DFT results

crystal	space group	system	functional	remark	result
HfO2	Pca21	N on O's site next to Zr on Hf's site, charge +3, at a 3-fold site of O, C1 symmetry, local vibrational mode: the 2nd highest of 2, mainly a stretch of O-N	HSE06 at r2SCAN's lattice	its lab check passed, but had no case like this; may lie within the host's longitudinal optical band	harmonic frequency 912 1/cm
α-cristobalite SiO2(101) with 4.9 single silanols per nm²	-	W atom (in Cl2H2O2W; bonded to 2 O and 2 Cl, and to 2 O of the surface) of the adsorbed product of the step O-WCl3(OH)* + H2O → O-WCl2(OH)2* + HCl (earlier: WCl5 binds at O-H and loses Cl as HCl, then H2O replaces the grafted group's Cl with OH, releasing HCl), coverage 0.61 per nm²	PBEsol ΔSCF on r2SCAN+rVV10 geometries	its lab check passed, but had no case like this; its calibration, in a metal, may not carry over; the product may have lower forms; about the mean of a spin-split line; less sure for a transition metal in a compound	W 4f7/2 core-level binding energy (CLBE, from the surface's pre-adsorption vacuum level, aligned to one measured peak) 40.58 eV
reaction MoH2Cp2* → MoH2(Cp)* + (Cp)* on Mo(110) precovered with 1.1 (Cp) per nm²	-	1.75 nm² cell	harmonic transition-state theory on RPBE//rev-vdW-DF2	an adsorbate's ring lies on the surface, and has nearly left its metal; it may split as it lands; may be too fast, as any rise to the separated fragments isn't counted	base-10 logarithm of the forward reaction rate constant in s⁻¹ at 200 °C 11.8; base-10 logarithm of the forward reaction rate constant in s⁻¹ at 300 °C 12.0; base-10 logarithm of the forward reaction rate constant in s⁻¹ at 400 °C 12.2
amorphous Al2O3 with 7.2 OH per nm²	-	band of the O-H stretch of OH bonded to Al (the lower in wavenumber of 2 such; one mode per cell) at the reacting site before the step O-H* + HfCl4 → O-HfCl3* + HCl, 1.1 nm² cell	rev-vdW-DF2	one small patch, and a learned potential made the glass; other bonds also changed, which the equation doesn't show	mean internuclear distance r of the bonds taking part in the stretch 0.969 Å
amorphous InGaZnO4 with a low mass density of 4.75 g cm⁻³	-	O atom (bonded to 1 In, 1 Ga and 2 Zn; 3.11 Å from the defect) at two interstitial H from a split H2 (charge 0; as one H on metal and a hydroxyl; the metals nearest to either H are In at 1.7 Å, Zn at 2.4 Å, Zn at 2.4 Å, In at 2.8 Å and Zn at 3.4 Å)	r2SCAN meta-GGA	such values missed their lab check; a learned potential made the glass; the structure isn't a minimum in HSE06	¹⁷O quadrupolar coupling constant C_Q -2.76 MHz; quadrupolar asymmetry parameter η_Q 0.53